## aminated monoclinic HfO2(001), with 3.8 bridging NH2 and 3.8 bridging OH per nm², one impact of a neutral 25 eV Ar atom, incident along the normal, aimed at a point 0.1 Å from the highest Hf atom, on a line that passes 1.90 Å from H 1.2 Å above the top and 1.82 Å from N 0.4 Å above the top, slab at 0 K, depths below the host's highest atom, negative above it
r²SCAN molecular dynamics results
remark: one trajectory, not a mean
kinetic energy of the slab (at 122.2 fs): 5.01 eV

## uncovered Mo(110) substrate, one impact of a neutral 35 eV Ar atom, incident along the normal, aimed at a point 0.1 Å from the highest Mo atom, on a line that passes 0.10 Å from Mo at the top and 1.47 Å from Mo 2.1 Å below the top, slab at 0 K, depths below the host's highest atom, negative above it
r²SCAN molecular dynamics results
remark: one trajectory, not a mean
kinetic energy of the slab (at 1 fs): 0.00 eV
kinetic energy of the slab (at 6 fs): 0.00 eV
kinetic energy of the slab (at 11 fs): 0.00 eV
kinetic energy of the slab (at 16 fs): 0.00 eV
kinetic energy of the slab (at 21.4 fs): 0.56 eV
kinetic energy of the slab (at 25.2 fs): 7.33 eV

## chlorine-terminated silicon (100) in the 2×1 reconstruction (one Cl at each end of every dimer), one impact of a neutral 25 eV Kr atom, incident along the normal, aimed at a point 0.1 Å from the highest Si atom, on a line that passes 0.75 Å from Cl 1.9 Å above the top and 0.10 Å from Si at the top, slab at 0 K, depths below the host's highest atom, negative above it
r²SCAN molecular dynamics results
remark: one trajectory, not a mean
kinetic energy of the slab (at 56.4 fs): 15.57 eV
kinetic energy of the slab (at 73.4 fs): 13.62 eV
kinetic energy of the slab (at 122.7 fs): 8.35 eV
kinetic energy of the slab (at 248.4 fs): 5.68 eV
kinetic energy of the slab (at 371.4 fs): 5.64 eV
kinetic energy of the slab (at 449.4 fs): 3.98 eV

## Si-CH3-capped amorphous SiO2 with 4.1 groups per nm², one impact of a neutral 50 eV Ar atom, incident along the normal, on a line that passes 0.98 Å from H 1.2 Å above the top and 1.54 Å from H 1.4 Å above the top, slab at 0 K, depths below the host's highest atom, negative above it
r²SCAN molecular dynamics results
remark: the total energy wasn't well conserved; one trajectory, not a mean; a learned potential made the glass
kinetic energy of the slab (at 27.8 fs): 10.79 eV
kinetic energy of the slab (at 33 fs): 13.75 eV
kinetic energy of the slab (at 60.3 fs): 12.06 eV
kinetic energy of the slab (at 103.3 fs): 19.34 eV
kinetic energy of the slab (at 187.6 fs): 17.73 eV
kinetic energy of the slab (at 269.8 fs): 15.23 eV